First-principles data

## Si(111), with one H on each top Si atom, after 5.2 exchanges per nm² of H for F, one impact of a neutral 50 eV Ar atom, incident along the normal, aimed at a point 0.1 Å from the highest Si atom, on a line that passes 0.10 Å from H 1.5 Å above the top and 0.10 Å from Si at the top, slab at 0 K
r2SCAN meta-GGA results
remark: not checked against measurements; one trajectory, not a mean
E(relaxed slab) + E(departed species at rest) − E(initial slab) − E(free projectile): 9.90 eV

## α-cristobalite SiO2(101) with 4.9 Cl per nm², one impact of a neutral 25 eV Ar atom, incident along the normal, aimed at a point 0.1 Å from the highest Si atom, on a line that passes 0.79 Å from Cl 1.9 Å above the top and 0.10 Å from Si at the top, slab at 0 K
PBEsol on r2SCAN geometries results
remark: not checked against measurements; one trajectory, not a mean
E(relaxed slab) + E(departed species at rest) − E(initial slab) − E(free projectile): 4.28 eV